{"formula": "KCdZn2(BO3)2F", "sg": "P-31c", "case": "(11-20) surface, ending in O over O", "xc": "r²SCAN", "outward displacement of the outermost O atoms relative to the slab centre [Å]": -0.78}
{"formula": "Hg2Sr(0 0 1) surface", "sg": "No. 74", "case": "Sr-terminated, with 2 Hg beneath", "xc": "r²SCAN", "outward displacement of the outermost Sr atoms relative to the slab centre [Å]": -0.38}
{"formula": "K2PdAs2", "sg": "Cmcm", "case": "(010) surface, ending in K over 2 As", "xc": "r2SCAN+rVV10", "outward displacement of the outermost K atoms relative to the slab centre [Å]": -0.05}
{"formula": "AlTi2O5", "sg": "Cmcm", "case": "(001) surface, ending in Ti over O", "xc": "r²SCAN", "outward displacement of the outermost Ti atoms relative to the slab centre [Å]": -0.38}
{"formula": "PtIn", "sg": "C2/m", "case": "(31-3) surface, ending in In over In and Pt5In", "xc": "r²SCAN", "outward displacement of the outermost In atoms relative to the slab centre [Å]": 0.04}
{"formula": "HfRuGe", "sg": "P-62m", "case": "(10-10) surface, ending in Hf over Ge", "xc": "r²SCAN", "outward displacement of the outermost Hf atoms relative to the slab centre [Å]": -0.22}
{"formula": "Pd2EuSb2(1 0 0) surface", "sg": "No. 129", "case": "Pd2EuSb2-terminated, with Pd2EuSb2 beneath", "xc": "r²SCAN", "outward displacement of the outermost Eu atoms relative to the slab centre [Å]": -0.26}
{"formula": "ScSbSe3", "sg": "P21/m", "case": "(001) surface, ending in Se over Se and Sb", "xc": "r2SCAN+rVV10", "outward displacement of the outermost Se atoms relative to the slab centre [Å]": 0.01}
{"formula": "BiSr3N(1 0 0) surface", "sg": "No. 221", "case": "terminated by half a plane of Sr2N, with SrBi beneath", "xc": "r2SCAN+rVV10", "outward displacement of the outermost N atoms relative to the slab centre [Å]": -0.16}
{"formula": "Sc2Ba3O5F2(0 0 1) surface", "sg": "No. 139", "case": "F-terminated, with Ba beneath", "xc": "r²SCAN", "outward displacement of the outermost F atoms relative to the slab centre [Å]": -0.08}
{"formula": "NiGeO3(0 0 1) surface", "sg": "No. 51", "case": "O-terminated, with Ge and 2 O beneath", "xc": "r2SCAN+U", "outward displacement of the outermost O atoms relative to the slab centre [Å]": -0.09}
{"formula": "NiGdP(0001) surface", "sg": "No. 194", "case": "terminated by half a plane of Gd, with NiP, pattern: 1 of 2 that end so beneath", "xc": "r²SCAN", "outward displacement of the outermost Gd atoms relative to the slab centre [Å]": -0.32}
{"formula": "Pt2SrS4(0 0 1) surface", "sg": "No. 11", "case": "terminated by half a plane of Sr2S2, with S beneath", "xc": "r²SCAN", "outward displacement of the outermost Sr atoms relative to the slab centre [Å]": -0.39, "outward displacement of the outermost S atoms relative to the slab centre [Å]": 0.07}
{"formula": "SrPO3F", "sg": "P21/c", "case": "(010) surface, ending in O over O", "xc": "r²SCAN", "outward displacement of the outermost O atoms relative to the slab centre [Å]": -0.11}
{"formula": "Al3Ho2Si2(0 1 0) surface", "sg": "No. 12", "case": "Al3Ho2Si2-terminated, with Al3Ho2Si2 beneath", "xc": "r²SCAN", "outward displacement of the outermost Si atoms relative to the slab centre [Å]": 0.14, "outward displacement of the outermost Ho atoms relative to the slab centre [Å]": 0.01}
{"formula": "InNi2Nd2(2 0 1) surface", "sg": "No. 127", "case": "Ni-terminated, with Nd beneath", "xc": "r²SCAN", "outward displacement of the outermost Ni atoms relative to the slab centre [Å]": -0.34}
{"formula": "Y3AlO6", "sg": "R-3", "case": "(21-34) surface, ending in Y2O3 over YO3", "xc": "r²SCAN", "outward displacement of the outermost O atoms relative to the slab centre [Å]": -0.10, "outward displacement of the outermost Y atoms relative to the slab centre [Å]": -0.30}
{"formula": "Ca2B2O5(1 0 -4) surface", "sg": "No. 14", "case": "O-terminated, with 2 O beneath", "xc": "r²SCAN", "outward displacement of the outermost O atoms relative to the slab centre [Å]": -0.08}
{"formula": "Ca2BiO2(AsO4)", "sg": "Cmc21", "case": "(010) surface, ending in 2 O over OAs", "xc": "r²SCAN", "outward displacement of the outermost O atoms relative to the slab centre [Å]": -0.26}
{"formula": "WCuO4(0 0 1) surface", "sg": "No. 2", "case": "terminated by half a plane of O, with WO2 beneath", "xc": "r²SCAN", "outward displacement of the outermost O atoms relative to the slab centre [Å]": -0.01}
{"formula": "RuMo2Ti2(1 0 1) surface", "sg": "No. 139", "case": "Ti-terminated, with Mo beneath", "xc": "r²SCAN", "outward displacement of the outermost Ti atoms relative to the slab centre [Å]": -0.12}
{"formula": "CsCl-type CsI", "sg": "Pm-3m", "case": "(211) surface, ending in CsI over CsI", "xc": "r2SCAN+rVV10", "outward displacement of the outermost I atoms relative to the slab centre [Å]": 0.02, "outward displacement of the outermost Cs atoms relative to the slab centre [Å]": -0.06}
{"formula": "Pd2ZrIn", "sg": "Fm-3m", "case": "(110) surface, ending in Pd2ZrIn over Pd2ZrIn", "xc": "r²SCAN", "outward displacement of the outermost Pd atoms relative to the slab centre [Å]": -0.13, "outward displacement of the outermost Zr atoms relative to the slab centre [Å]": -0.03, "outward displacement of the outermost In atoms relative to the slab centre [Å]": 0.07}
{"formula": "Ba2Ti6O13", "sg": "C2/m", "case": "(20-1) surface, ending in O over O and Ba", "xc": "r2SCAN+U", "outward displacement of the outermost O atoms relative to the slab centre [Å]": -0.06}
{"formula": "C9H10AgNO3", "sg": "P21", "case": "(001) surface, ending in H over H and C", "xc": "r2SCAN+rVV10", "outward displacement of the outermost H atoms relative to the slab centre [Å]": 0.15}
{"formula": "In3Zr(1 1 4) surface", "sg": "No. 139", "case": "In3Zr-terminated, with In3Zr beneath", "xc": "r²SCAN", "outward displacement of the outermost Zr atoms relative to the slab centre [Å]": -0.17}
{"formula": "AuPd3Mg4(10-11) surface", "sg": "No. 166", "case": "terminated by half a plane of Au, with Mg beneath", "xc": "r²SCAN", "outward displacement of the outermost Au atoms relative to the slab centre [Å]": -0.24}
{"formula": "Ca6MoO8", "sg": "I4/mmm", "case": "(101) surface, ending in half a plane of Ca over O", "xc": "r2SCAN+U", "outward displacement of the outermost Ca atoms relative to the slab centre [Å]": -0.21}
{"formula": "Ag6BaF12(0001) surface", "sg": "No. 166", "case": "Ag6BaF12-terminated, with Ag6BaF12 beneath", "xc": "r²SCAN", "outward displacement of the outermost Ba atoms relative to the slab centre [Å]": -0.15}
{"formula": "Hf2Te(2 0 -1) surface", "sg": "No. 12", "case": "Te-terminated, with Hf and Hf beneath", "xc": "r²SCAN", "outward displacement of the outermost Te atoms relative to the slab centre [Å]": 0.30}
{"formula": "La2Ca3Si4(1 0 0) surface", "sg": "No. 14", "case": "Si-terminated, with La beneath", "xc": "r²SCAN", "outward displacement of the outermost Si atoms relative to the slab centre [Å]": -0.26}
{"formula": "Heusler GaNbNi2(1 1 0) surface", "case": "GaNbNi2-terminated, with GaNbNi2 beneath", "xc": "r²SCAN", "outward displacement of the outermost Ni atoms relative to the slab centre [Å]": -0.15, "outward displacement of the outermost Nb atoms relative to the slab centre [Å]": 0.05, "outward displacement of the outermost Ga atoms relative to the slab centre [Å]": -0.01}